Calculated properties

We ran r2SCAN+rVV10 on triclinic C10H12Br2CuN4O2 [#2] and found that its nearest neighbours (C–H) is 1.08 Å, its nearest neighbours (C–N) is 1.32 Å, its nearest neighbours (C–O) is 1.33 Å, its nearest neighbours (Cu–N) is 2.01 Å and its nearest neighbours (Cu–Br) is 2.43 Å.
When cubic Mo6ZnSi [#200] is calculated with r2SCAN meta-GGA, the states at the Fermi level is 0.40 per eV per atom.